monoclinic BeMg3Te2S2 (Cm) by PBEsol → bulk modulus 50 GPa
triclinic LiAgIn2Se3S (P1) by MACE-MPA-0+D3(BJ) (machine-learned potential) → bulk modulus 43 GPa
trigonal ordered Cs0.5Rb0.5ZnP (P-3m1) by PBEsol → bulk modulus 39 GPa
trigonal Sc2O2Te (P-3m1) by r2SCAN → bulk modulus 118 GPa
orthorhombic Ti2NbAl3 intermetallic (Cmmm) by HSE06 → bulk modulus 134 GPa
hexagonal KLaPo2 (P6_3/mmc) by PBEsol → bulk modulus 24 GPa
trigonal Ra2ZnF6 (radium zinc fluoride) (P-3m1) by PBEsol → bulk modulus 74 GPa
orthorhombic Zr2Sn intermetallic (Cmmm) by HSE06 → bulk modulus 109 GPa
monoclinic Zn2SO (Pm) by N12 → bulk modulus 104 GPa
orthorhombic La2Cu2Zn intermetallic (Immm) by PBEsol → bulk modulus 65 GPa
orthorhombic Sr2Au4ZnGaIn2 (C222) by MACE-MPA-0 (machine-learned potential) → bulk modulus 53 GPa
orthorhombic Cs2Pd2PtSe4 (cesium palladium platinum selenide) (Fmmm) by PBEsol → bulk modulus 20 GPa
tetragonal ordered Hg0.5Zn0.5Se (I-42d) by PBEsol → bulk modulus 58 GPa
trigonal NiTiAl2 intermetallic (P3m1) by PBEsol → bulk modulus 117 GPa
tetragonal ordered K2S0.5Se0.5 (P4/mmm) by PBEsol → bulk modulus 19 GPa
tetragonal Ba3PtO4 (barium platinum oxide) (I4/mmm) by PBEsol → bulk modulus 94 GPa